InGa3O6 (Pc) was studied in PBEsol, where its mean distance from the Ga site to its 6 nearest neighbours equals 2.021 Å. Y3Ga4N7 (#12) was studied in r2SCAN, where its mean distance from the Ga site to its 6 nearest neighbours equals 2.232 Å. Ga6Se2Te7 (C2/m) was studied in r2SCAN+D3(BJ), where its mean distance from the Ga site to its 6 nearest neighbours equals 2.810 Å. Within PBEsol, GaInAlN3 (C2/m) is found to have a mean distance from the Ga site to its 6 nearest neighbours of 2.151 Å. Sc2GaAlN4 (C2/m) was studied in PBE, where its mean distance from the Ga site to its 6 nearest neighbours equals 2.163 Å. Within PBE, GaScSi2O7 (#5) is found to have a mean distance from the Ga site to its 6 nearest neighbours of 2.031 Å. Within PBEsol, Cu2GaAlO4 (#10) is found to have a mean distance from the Ga site to its 6 nearest neighbours of 1.983 Å. Ga4Se3Te3 (#10) was studied in PBE+D3(BJ), where its mean distance from the Ga site to its 6 nearest neighbours equals 2.738 Å. Y4Sc2InGaN8 (#6) was studied in PBE, where its mean distance from the Ga site to its 6 nearest neighbours equals 2.285 Å. Within r2SCAN, Sc3GaN4 (#12) is found to have a mean distance from the Ga site to its 6 nearest neighbours of 2.203 Å. Within PBE+D3(BJ), Ga2Sb2Se3Te3 (Cm) is found to have a mean distance from the Ga site to its 6 nearest neighbours of 2.740 Å. Within PBE, GaAuS3 (#15) is found to have a mean distance from the Ga site to its 6 nearest neighbours of 2.607 Å. Ga3InAlN5 (#8) was studied in r2SCAN, where its mean distance from the Ga site to its 6 nearest neighbours equals 2.142 Å. Within PBE+D3(BJ), H3GaO3 (#14) is found to have a mean distance from the Ga site to its 6 nearest neighbours of 2.007 Å. Cu2InGaO4 (P2/m) was studied in PBEsol, where its mean distance from the Ga site to its 6 nearest neighbours equals 2.023 Å. Within PBEsol, Sc2GaN3 (#12) is found to have a mean distance from the Ga site to its 6 nearest neighbours of 2.175 Å.